Compound & Symmetry & Theory & Result \\
\hline
Ni2VTe2Se & P21/m & r2SCAN+rVV10 & orbital-resolved DOS at E$_{F}$ for Ni 3d (eV⁻¹ per Ni atom) 0.50; orbital-resolved DOS at E$_{F}$ for V 3d (eV⁻¹ per V atom) 0.44; orbital-resolved DOS at E$_{F}$ for Te 5s (eV⁻¹ per Te atom) 0.007; orbital-resolved DOS at E$_{F}$ for Te 5p (eV⁻¹ per Te atom) 0.36; orbital-resolved DOS at E$_{F}$ for Se 4p (eV⁻¹ per Se atom) 0.13 \\
Mg$_{3}$IrPd$_{2}$Sn$_{3}$ & P$\bar{6}$2m, no. 189 & r²SCAN & orbital-resolved DOS at E$_{F}$ for Ir 5d (eV⁻¹ per Ir atom) 0.32; orbital-resolved DOS at E$_{F}$ for Pd 4d (eV⁻¹ per Pd atom) 0.22; orbital-resolved DOS at E$_{F}$ for Sn 5s (eV⁻¹ per Sn atom) 0.10; orbital-resolved DOS at E$_{F}$ for Sn 5p (eV⁻¹ per Sn atom) 0.44 \\
Tl & P6$_{3}$/mmc, no. 194 & r²SCAN & orbital-resolved DOS at E$_{F}$ for Tl 6s (eV⁻¹ per Tl atom) 0.091; orbital-resolved DOS at E$_{F}$ for Tl 6p (eV⁻¹ per Tl atom) 0.30 \\
Tm4Ir7Ge6 & Im-3m & r²SCAN & orbital-resolved DOS at E$_{F}$ for Tm 5d (eV⁻¹ per Tm atom) 0.33; orbital-resolved DOS at E$_{F}$ for Ir 5d (eV⁻¹ per Ir atom) 0.36; orbital-resolved DOS at E$_{F}$ for Ge 4s (eV⁻¹ per Ge atom) 0.008; orbital-resolved DOS at E$_{F}$ for Ge 4p (eV⁻¹ per Ge atom) 0.11 \\
CrCoB$_{3}$ & Cmcm, no. 63 & r²SCAN & orbital-resolved DOS at E$_{F}$ for Cr 3d (eV⁻¹ per Cr atom) 0.87; orbital-resolved DOS at E$_{F}$ for Co 3d (eV⁻¹ per Co atom) 0.60; orbital-resolved DOS at E$_{F}$ for B 2p (eV⁻¹ per B atom) 0.088 \\
La$_{3}$Cu$_{4}$Zn$_{4}$ & Immm, no. 71 & r²SCAN & orbital-resolved DOS at E$_{F}$ for La 5d (eV⁻¹ per La atom) 1.07; orbital-resolved DOS at E$_{F}$ for La 4f (eV⁻¹ per La atom) 0.12; orbital-resolved DOS at E$_{F}$ for Cu 3d (eV⁻¹ per Cu atom) 0.069; orbital-resolved DOS at E$_{F}$ for Zn 3d (eV⁻¹ per Zn atom) 0.009 \\
La3Pd2Pt & Cmmm & r²SCAN & orbital-resolved DOS at E$_{F}$ for La 5d (eV⁻¹ per La atom) 0.90; orbital-resolved DOS at E$_{F}$ for La 4f (eV⁻¹ per La atom) 0.11; orbital-resolved DOS at E$_{F}$ for Pd 4d (eV⁻¹ per Pd atom) 0.18; orbital-resolved DOS at E$_{F}$ for Pt 5d (eV⁻¹ per Pt atom) 0.19 \\
Sr2Fe2Ge2N & C2/m & r²SCAN & orbital-resolved DOS at E$_{F}$ for Sr 4d (eV⁻¹ per Sr atom) 0.13; orbital-resolved DOS at E$_{F}$ for Fe 3d (eV⁻¹ per Fe atom) 0.40; orbital-resolved DOS at E$_{F}$ for Ge 4s (eV⁻¹ per Ge atom) 0.013; orbital-resolved DOS at E$_{F}$ for Ge 4p (eV⁻¹ per Ge atom) 0.28; orbital-resolved DOS at E$_{F}$ for N 2p (eV⁻¹ per N atom) 0.099 \\
L21 Cu$_{2}$MnAl & - & r²SCAN & orbital-resolved DOS at E$_{F}$ for Cu 3d (eV⁻¹ per Cu atom) 0.081; orbital-resolved DOS at E$_{F}$ for Mn 3d (eV⁻¹ per Mn atom) 0.41; orbital-resolved DOS at E$_{F}$ for Al 3p (eV⁻¹ per Al atom) 0.32 \\
NiZnGa$_{2}$ & Cmcm, no. 63 & r²SCAN & orbital-resolved DOS at E$_{F}$ for Ni 3d (eV⁻¹ per Ni atom) 0.29; orbital-resolved DOS at E$_{F}$ for Zn 3d (eV⁻¹ per Zn atom) 0.009; orbital-resolved DOS at E$_{F}$ for Ga 4s (eV⁻¹ per Ga atom) 0.045; orbital-resolved DOS at E$_{F}$ for Ga 4p (eV⁻¹ per Ga atom) 0.21 \\
Sc$_{2}$Mg$_{3}$Zr$_{2}$ & Cmmm, no. 65 & r²SCAN & orbital-resolved DOS at E$_{F}$ for Sc 3d (eV⁻¹ per Sc atom) 0.74; orbital-resolved DOS at E$_{F}$ for Zr 4d (eV⁻¹ per Zr atom) 1.14 \\
Fe$_{2}$TaTe$_{3}$ & P2$_{1}$/m, no. 11 & r2SCAN+rVV10 & orbital-resolved DOS at E$_{F}$ for Fe 3d (eV⁻¹ per Fe atom) 0.32; orbital-resolved DOS at E$_{F}$ for Ta 5d (eV⁻¹ per Ta atom) 0.27; orbital-resolved DOS at E$_{F}$ for Te 5s (eV⁻¹ per Te atom) 0.003; orbital-resolved DOS at E$_{F}$ for Te 5p (eV⁻¹ per Te atom) 0.077 \\
Ni2CrSe4 & Imma & r²SCAN & orbital-resolved DOS at E$_{F}$ for Ni 3d (eV⁻¹ per Ni atom) 0.59; orbital-resolved DOS at E$_{F}$ for Cr 3d (eV⁻¹ per Cr atom) 0.24; orbital-resolved DOS at E$_{F}$ for Se 4p (eV⁻¹ per Se atom) 0.30 \\
Sc$_{6}$As$_{2}$Te$_{3}$Se & C2/m, no. 12 & r²SCAN & orbital-resolved DOS at E$_{F}$ for Sc 3d (eV⁻¹ per Sc atom) 0.83; orbital-resolved DOS at E$_{F}$ for As 4s (eV⁻¹ per As atom) 0.005; orbital-resolved DOS at E$_{F}$ for As 4p (eV⁻¹ per As atom) 0.050; orbital-resolved DOS at E$_{F}$ for Te 5s (eV⁻¹ per Te atom) 0.005; orbital-resolved DOS at E$_{F}$ for Te 5p (eV⁻¹ per Te atom) 0.074; orbital-resolved DOS at E$_{F}$ for Se 4p (eV⁻¹ per Se atom) 0.033 \\
Sc$_{2}$IrSi$_{2}$ & P4/mbm, no. 127 & r²SCAN & orbital-resolved DOS at E$_{F}$ for Sc 3d (eV⁻¹ per Sc atom) 0.92; orbital-resolved DOS at E$_{F}$ for Ir 5d (eV⁻¹ per Ir atom) 0.38; orbital-resolved DOS at E$_{F}$ for Si 3p (eV⁻¹ per Si atom) 0.12 \\
Sc7C2Bi3 & Cmmm & r²SCAN & orbital-resolved DOS at E$_{F}$ for Sc 3d (eV⁻¹ per Sc atom) 0.66; orbital-resolved DOS at E$_{F}$ for C 2p (eV⁻¹ per C atom) 0.065; orbital-resolved DOS at E$_{F}$ for Bi 6s (eV⁻¹ per Bi atom) 0.022; orbital-resolved DOS at E$_{F}$ for Bi 6p (eV⁻¹ per Bi atom) 0.084 \\